[r²SCAN on HSE06 geometries] Si, Al–Au defect pair (AlSi–AuSi), charge +1, spin 1/2, about Cs symmetry, nucleus: Si with 3 Si at 2.33 to 2.37 Å and 1 Au at 2.45 Å, 4.12 Å from the atom with the most spin, mean of 2 alike (remark: rough, as it's sensitive to the k-mesh; the isotropic part lacks core polarization): isotropic hyperfine constant a(²⁹Si) = -16.3 MHz, anisotropic ²⁹Si hyperfine constant b (A∥ = a + 2b) = -8.39 MHz
[PBEsol on HSE06 geometries] beta-Si₃N₄ (#176), Si–H defect pair (Si_N–Hᵢ), charge -1, spin 1/2, on the N site with 3 Si at a mean 1.74 Å, about C1 symmetry, nucleus: Si with 3 N at 1.71 to 1.79 Å and 1 Si at 2.14 Å, 2.14 Å from the atom with the most spin (remark: this charge is never the stable one; the isotropic part lacks core polarization): isotropic hyperfine constant a(²⁹Si) = 13.2 MHz, anisotropic ²⁹Si hyperfine constant b (A∥ = a + 2b) = -2.38 MHz
[r²SCAN on HSE06 geometries] 4H-SiC (#186), Si self-interstitial (Siᵢ), 4H polytype, charge -1, spin 1/2, about C1 symmetry, nucleus: Si with 4 C at 1.83 to 1.90 Å, 2.76 Å from the atom with the most spin (remark: this charge is never the stable one; the isotropic part lacks core polarization): isotropic hyperfine constant a(²⁹Si) = -21.9 MHz, anisotropic ²⁹Si hyperfine constant b (A∥ = a + 2b) = -1.63 MHz
[DD-PBE0 on HSE06 geometries] alpha-quartz SiO2 (P3221), As on Si's site, charge 0, spin 1/2, about C2 symmetry, nucleus: Si with 4 O at 1.61 to 1.63 Å, 3.13 Å from the atom with the most spin, mean of 2 alike (remark: this charge is never the stable one; the isotropic part lacks core polarization): isotropic hyperfine constant a(²⁹Si) = 0.94 MHz, anisotropic ²⁹Si hyperfine constant b (A∥ = a + 2b) = 0.26 MHz